First-principles data

[r2SCAN+D3(BJ)-ATM] beta′-AgZn, +2% uniaxial strain along [111]: density of states N(E) averaged over approximately EF ± 0.2 eV = 0.234 states/eV per atom, mean Fermi speed = 15.14 10⁵ m/s, strain energy per atom = 3.439 meV/atom, uniaxial stress (+ tensile, − compressive) = 3.456 GPa
[WC] Bi1 F1 Sn1 (P-6m2, no. 187), on the lattice of SnSbF: density of states N(E) averaged over approximately EF ± 0.2 eV = 0.466 states/eV per atom, mean Fermi speed = 7.353 10⁵ m/s